## GeSi5 (No. 187), neutral missing silicon atom (VSi) (site 2 of 5), 48-atom cell
WC results
theoretical energy gap between occupied and unoccupied states: 0.000 eV

## stannite-type Cu2CdSiTe4, bismuth-on-cadmium substitution (BiCd), 1 in 4
PBEsol results
theoretical energy gap between occupied and unoccupied states: 0.000 eV

## In2GaAlAs4 (No. 160), tin-on-aluminum substitution (SnAl), 1 in 4
r2SCAN results
theoretical energy gap between occupied and unoccupied states: 0.000 eV
theoretical largest energy gap near the Fermi level: 0.209 eV

## NiBiAsO5 (No. 2), neutral missing bismuth atom (VBi), 32-atom cell
HSE06 results
theoretical energy gap between occupied and unoccupied states: 1.536 eV
net spin magnetic moment per cell: 5 μB
maximum site-projected spin moment: 1.745 μB

## wurtzite-derived Mg2PN3, cobalt-on-phosphorus substitution (CoP), 8.33% Co
r2SCAN results
theoretical energy gap between occupied and unoccupied states: 1.144 eV

## TaNbO5 (No. 5), nitrogen-on-oxygen substitution (NO) (site 2 of 6), 10% N
SCAN0 results
theoretical energy gap between occupied and unoccupied states: 2.707 eV
net spin magnetic moment per cell: 1 μB
maximum site-projected spin moment: 0.586 μB

## TaNb3As2P2 (No. 1)
vdW-DF-cx results
theoretical energy gap between occupied and unoccupied states: 0.000 eV

## YTiSi2O7 (C2)
HSE06 results
theoretical energy gap between occupied and unoccupied states: 3.268 eV
maximum site-projected spin moment: 0.781 μB

## AlVO4 (No. 30), neutral missing vanadium atom (Va_V), 24-atom cell
PBEsol results
theoretical energy gap between occupied and unoccupied states: 0.000 eV

## Ga4Al2AsSb5 (No. 1)
TPSS results
theoretical energy gap between occupied and unoccupied states: 0.033 eV

## GaAl4P4As (No. 8), neutral missing phosphorus atom (VP) (site 1 of 4), 30-atom cell
LDA results
theoretical energy gap between occupied and unoccupied states: 0.000 eV

## trirutile MgBi2O6, scandium-on-bismuth substitution (ScBi), 1 in 8
r2SCANh results
remark: doubtful: the run may have ended in a false, metastable or unconverged electronic or spin state
theoretical energy gap between occupied and unoccupied states: 0.000 eV

## CrI3 (No. 162), neutral missing iodine atom (VI), 24-atom cell
HSE06+D3(BJ) results
theoretical energy gap between occupied and unoccupied states: 0.374 eV
net spin magnetic moment per cell: 19 μB
maximum site-projected spin moment: 3.586 μB

## SbTe (No. 164), beryllium-on-antimony substitution (BeSb) (site 2 of 3), 1 in 18
r2SCAN+rVV10 results
theoretical energy gap between occupied and unoccupied states: 0.000 eV

## CuBiSeTe, neutral Se-on-Te antisite in a sheet, 32-atom cell
PBEsol results
theoretical energy gap between occupied and unoccupied states: 0.161 eV

## ordered Sn0.375Ge0.375Si0.25 (No. 6)
HSE06 results
theoretical energy gap between occupied and unoccupied states: 0.121 eV

## Ag2HgSnSSe3 (No. 8)
PBEsol results
theoretical energy gap between occupied and unoccupied states: 0.000 eV

## GeP, silicon-on-phosphorus substitution (SiP) in a sheet, 1 in 18
PBEsol results
theoretical energy gap between occupied and unoccupied states: 0.189 eV

## BaZnPb (No. 194), copper-on-zinc substitution (CuZn), 1 in 8
HSE06 results
theoretical energy gap between occupied and unoccupied states: 0.000 eV

## stannite Cu2ZnGeTe4, platinum-on-germanium substitution (PtGe), 1 in 4
r2SCAN+rVV10 results
theoretical energy gap between occupied and unoccupied states: 0.000 eV

## BaIn2S2Se2 (Cccm), As substituting for S, 1 in 8
HSE03 results
theoretical energy gap between occupied and unoccupied states: 1.134 eV
net spin magnetic moment per cell: 1 μB
maximum site-projected spin moment: 0.484 μB

## InSb (P3m1)
SOGGA results
theoretical energy gap between occupied and unoccupied states: 0.000 eV

## sodalite-type Ca4Al6O13, titanium-on-aluminum substitution (TiAl), 1 in 12
LC-ωPBE results
theoretical energy gap between occupied and unoccupied states: 7.007 eV
net spin magnetic moment per cell: 1 μB
maximum site-projected spin moment: 0.879 μB

## SeS (No. 19), antimony-on-sulfur substitution (SbS) (site 2 of 2), 1 in 16
DD-r2SCANH results
theoretical energy gap between occupied and unoccupied states: 0.970 eV
net spin magnetic moment per cell: 1 μB
maximum site-projected spin moment: 0.324 μB

## K2ScTlBr6 (R3), neutral Br vacancy (site 2 of 2), 30-atom cell
r2SCAN results
theoretical energy gap between occupied and unoccupied states: 0.000 eV

## GeSb2Te4 (No. 160), titanium-on-germanium substitution (TiGe), 1 in 7
r2SCAN results
theoretical energy gap between occupied and unoccupied states: 0.169 eV

## CdHg3SeTe3 (No. 38), indium-on-mercury substitution (InHg) (next to 1 Se and 3 Te), 1 in 12
PBEsol results
theoretical energy gap between occupied and unoccupied states: 0.000 eV

## Tl2PdFBr3 (No. 38), sulfur-on-bromine substitution (SBr) (site 1 of 2), 1 in 12
HISS results
theoretical energy gap between occupied and unoccupied states: 0.977 eV
net spin magnetic moment per cell: 1 μB
maximum site-projected spin moment: 0.489 μB

## SrHOI (No. 12), rubidium-on-strontium substitution (RbSr), 1 in 8
DD-r2SCANH results
theoretical energy gap between occupied and unoccupied states: 0.000 eV

## In6P3As2Sb (No. 1), tellurium-on-arsenic substitution (TeAs), 1 in 6
PBEsol results
theoretical energy gap between occupied and unoccupied states: 0.000 eV

## PdSe2 (Pbca), Ag substituting for Pd, 1 in 8
AM05 results
theoretical energy gap between occupied and unoccupied states: 0.000 eV

## ZrTe5 (No. 63)
HSE06+D3(BJ) results
theoretical energy gap between occupied and unoccupied states: 0.186 eV